Calculated properties

formula	symmetry	theory	result
Th3PN6	Cmc21	DFT-r2SCAN	minimum P–N interatomic distance 1.65 Å; minimum Th–N interatomic distance 2.29 Å
cesium gold antimonide Cs₄AuSb	C2/c	DFT-r2SCAN	distance between nearest gold atoms 3.51 Å; minimum Cs–Au interatomic distance 3.63 Å; minimum Cs–Sb interatomic distance 3.87 Å
scandium nickel indium germanide Sc₄Ni₂InGe₄	C2/m	DFT-r2SCAN	minimum Ni–Ge interatomic distance 2.36 Å; minimum Sc–Ge interatomic distance 2.76 Å; minimum In–Ge interatomic distance 2.80 Å
lanthanum rhodium carbide LaRhC₂	Cc	DFT-r2SCAN	distance between nearest carbon atoms 1.35 Å; minimum Rh–C interatomic distance 2.07 Å; minimum La–C interatomic distance 2.84 Å
Sr2Ni7	R-3m	DFT-r2SCAN	distance between nearest nickel atoms 2.40 Å; minimum Sr–Ni interatomic distance 2.94 Å
sodium strontium aluminum phosphide Na₃Sr₃AlP₄	P6₃mc	r2SCAN+rVV10	minimum Al–P interatomic distance 2.41 Å; minimum Na–P interatomic distance 2.88 Å; minimum Sr–P interatomic distance 3.10 Å
Y₂AgAl intermetallic	P4/mmm	DFT-r2SCAN	minimum Y–Ag interatomic distance 3.15 Å; minimum Y–Al interatomic distance 3.15 Å
C15H12N4O4	P-1	r2SCAN+rVV10	minimum H–N interatomic distance 1.02 Å; minimum C–H interatomic distance 1.08 Å; minimum C–O interatomic distance 1.22 Å; minimum C–N interatomic distance 1.33 Å; distance between nearest carbon atoms 1.35 Å